Calculated properties

compound & symmetry & method & result \\
\hline
(10-13) As$_2$Ge$_6$In$_2$Sr surface & No. 164 & DFT (r2SCAN) & ionization potential (IP) 4.26 eV \\
CaP$_4$Zr$_3$ & No. 166 & DFT (r2SCAN) & density 4.59 g/cm³; energy relative to competing phases 8 meV/atom; E$_{coh}$ 5.60 eV per atom; D(E$_F$) 0.29 per eV per atom \\
Cu$_2$O$_4$Pt & No. 12 & r²SCAN+U & cell volume per atom 11.3 Å^3/atom \\
Ba$_2$NO$_3$W & No. 71 & DFT (r2SCAN) & shear modulus μ 65 GPa; Young's modulus of elasticity 167 GPa \\
Al$_5$Fe$_4$ & No. 83 & DFT (r2SCAN) & cell volume per atom 13.4 Å^3/atom \\
Ti3Nb2Mn5 & P-3m1 & DFT (r2SCAN) & net spin moment 0.60 μ_B/atom \\
Co$_3$Pd$_5$ & No. 123 & PBEsol+DMFT at 600 K with a fixed double counting, paramagnetic & paramagnetic DMFT band gap 0.0 eV; m*/m$_{DFT}$ from DMFT 3.60; DMFT electronic specific heat coefficient per formula unit 269.7 mJ/(mol K²); maximum DMFT instantaneous local moment √⟨m_z²⟩ 1.94 μB; DMFT long-time local moment along one axis in the paramagnetic state, maximum over sites 1.70 μB \\
Fe$_3$O$_6$V & No. 73 & r²SCAN+U & density 5.01 g/cm³; energy relative to competing phases 32 meV/atom \\